Computed values

Hf2ZrS3Se3 (P3m1), Cl substituting for S (site 3 of 3), 1 in 12 / SevenNet-0+D3(BJ) (machine-learned potential) / substitution energy: -0.42 eV
SrCrO4 (P21/c), (001) surface, 10.3 Å film / DFT-PBEsol (remark: doubtful) / surface energy: 0.31 J/m2
(100)-oriented ordered W$_{0.6}$Mo$_{0.4}$ surface (C2/m, monoclinic), 12.8 Å thick film / EAM (force field) / surface energy: 3.01 J/m2
InGaO3 (R-3), (0001) surface, 9.5 Å film / DFT-PBE / theoretical band gap: 1.69 eV; vs measured: bulk InGaO3 (β-Ga2O3 type, C2/m): band gap 3.3 eV (approximate)
AlGaIr$_4$Be$_2$ (R$\bar{3}$m, rhombohedral), Si on the Al site (SiAl), site fraction 1/4 / DFT-r2SCAN (remark: doubtful: the average over energy may be far from the value at the Fermi level itself, and can even change the other way) / density of states within about 0.4 eV of the Fermi level: 0.213 states/eV per atom
(0001)-oriented dhcp palladium surface, 11.3 Å thick film / DFT-PBEsol / mean distance to the nearest neighbour: 2.733 Å / distance between the film's outermost nuclei: 8.984 Å / shortest distance between two atoms: 2.733 Å
(11$\bar{2}$0)-oriented TaNaN$_2$ surface (R$\bar{3}$m, rhombohedral), 7.8 Å thick film / SevenNet-0 (machine-learned potential) / surface energy: 1.45 J/m2
(110)-oriented Ti$_2$HfN$_3$ surface (I4/mmm, tetragonal), 6.5 Å thick film / DFT-PBEsol / density of states within about 0.2 eV of the Fermi level: 0.365 states/eV per atom
LiVO2 (R-3m), (11-20) surface, 6.9 Å film / AM05 / work function: 3.03 eV
(11$\bar{2}$0)-oriented ZnHgMgTe$_3$ surface (P3m1, trigonal), 9.0 Å thick film / DFT-r2SCAN / ionization energy: 5.53 eV
CdZnC$_2$O$_6$ (R$\bar{3}$, rhombohedral) / HSE06@PBE / theoretical band gap: 5.27 eV
Pb4SiGe (P4/mmm), (101) surface, 12.4 Å film / PW91 / work function: 3.73 eV
Co$_3$IrSi$_4$ (R3, rhombohedral) / DFT-PBE / lattice constant a: 6.414 Å / lattice constant c: 7.876 Å
Ta2Nb2C3 (R3m), V substituting for Ta (3-fold site), 1 in 8 / DFT-r2SCAN / substitution energy: 0.38 eV
ZnMg$_5$O$_6$ (C2/m, monoclinic) / mBJ / theoretical widest gap near the Fermi level: 5.338 eV / theoretical gap between filled and empty levels: 5.338 eV
CuO, sheet / DFT-PBEsol / lattice constant a: 3.813 Å / mean distance to the nearest neighbour: 1.923 Å / height between the outermost atoms: 0.508 Å / mean distance from O to its 4 nearest neighbours: 1.923 Å
CeNi2SiGe (I4mm), (100) surface, 6.1 Å film / DFT-PBE / work function: 3.83 eV
(010)-oriented lutetium(III) selenide surface (Immm, orthorhombic), 5.5 Å thick film / DFT-PBEsol / surface energy: 0.41 J/m2
BiSr$_2$Cs$_5$Sb$_2$ (I4mm, tetragonal) / DFT-PBE / volume: 51.0 Å³/atom
CdZrNi2In (Cmmm) / DFT-r2SCAN / formation energy: -0.22 eV/atom
(10$\bar{1}$0)-oriented hexagonal rhenium diboride surface, 10.0 Å thick film / MACE-MPA-0 (machine-learned potential) / surface energy: 2.60 J/m2
PbAl$_2$GeI$_2$ (P3m1, trigonal), sheet, number of layers: 2 / DFT (LDA) / density of states within about 0.2 eV of the Fermi level: 0.323 states/eV per atom
Ga5P4As (Imm2), (100) surface, 3.9 Å film / PW91 / theoretical smallest direct gap: 1.891 eV; vs measured: GaP0.8As0.2 (alloy, F-43m): smallest direct gap 2.44 eV (polycrystal, 1e+17 carriers per cm³, 300 K, electroreflectance)
ScInAl2O6 (R3), neutral Sc vacancy, 40-atom cell / DFT (LDA) / net spin moment of the cell: 3 μB / largest spin moment on one atom: 0.477 μB
W$_3$NbS$_7$Se (P3m1, trigonal), neutral antisite S on the W sublattice (SW) (site 3 of 3), calculated in a cell of 36 atoms / DFT-r2SCAN (remark: doubtful: the average over energy may be far from the value at the Fermi level itself, and can even change the other way) / density of states within about 0.4 eV of the Fermi level: 0.253 states/eV per atom
(100)-oriented t-zirconia surface, 9.0 Å thick film / PW91 / electron affinity: 2.05 eV; vs measured: ZrO2 (phase not stated): electron affinity 2.07 eV
(001)-oriented CrTi$_2$N$_3$ surface (Immm, orthorhombic), 4.4 Å thick film / DFT-PBEsol / mean distance to the nearest neighbour: 2.026 Å / distance between the film's outermost nuclei: 2.902 Å / shortest distance between two atoms: 1.982 Å
MgO (Fm-3m), (001) surface, 8.5 Å film / PBE+D3(BJ) / ionization energy: 5.25 eV; vs measured: MgO (Fm-3m): ionisation energy 6.7 eV (MIES)
ZnCdSeTe (P3m1, trigonal), neutral Zn vacancy (VZn), calculated in a cell of 36 atoms / DFT-PBEsol / mean outward shift of the defect site's first shell of neighbours: -0.179 Å / largest shift of a host atom: 0.262 Å
SnSi (Imm2) / r2SCAN+rVV10 / volume: 28.3 Å³/atom
Ni$_9$PtFe$_2$ (P4/mmm, tetragonal), Cu on the Ni site (CuNi) (site 1 of 4), doped with 11.1% copper / DFT-PBEsol / lattice constant a: 3.538 Å / lattice constant c: 10.59 Å / mean distance from the doped site to its 12 nearest neighbours: 2.497 Å / change in volume per atom: 0.770 %
(11$\bar{2}$0)-oriented CuPt-type In$_{0.5}$Ga$_{0.5}$P surface, 4.0 Å thick film / PBEsol+D3(BJ) (remark: doubtful: it includes the strain energy of another functional's geometry) / surface energy: 0.84 J/m2